DFT results

Zr5TiPt4Ni2 (Pm) was studied in DFT-HSE06 (remark: doubtful: it includes the strain energy of another functional's geometry), where its formation energy equals -0.94 eV per atom.
Within DFT-PBEsol, the (10-10) surface plane of CaPd2NiGa4 (R-3m, rhombohedral) (3.6 Å thick film) is found to have a surface energy of 1.32 J/m².
A copper atom occupying a zinc lattice site (Cu_{Zn}) in BaCaZn (P4/nmm, tetragonal) (1 out of 8) was studied in r2SCAN+D4, where its substitution energy equals 0.62 eV.
Within rVV10, Li5CaZn5Sn (Cm) is found to have a density of states within about 0.4 eV of the Fermi level of 0.362 states/eV per atom.
Mg2Ge (P-62m, hexagonal) was studied in DFT-r2SCAN, where its density of states within about 0.2 eV of the Fermi level equals 0.177 states/eV per atom.
Within vdW-DF2, CaMgHg2Zn3S7 (Cm, monoclinic) (remark: doubtful: it includes the strain energy of another functional's geometry) is found to have a formation energy of -0.93 eV per atom.
BaCaZn2Ga2 (P-3m1) was studied in vdW-DF-cx, where its density of states within about 0.4 eV of the Fermi level equals 0.530 states/eV per atom.
The (1 1 0) surface plane of V9Mo2 (C2/m, monoclinic) (4.0 Å thick film) was studied in rev-vdW-DF2, where its work function equals 4.27 eV.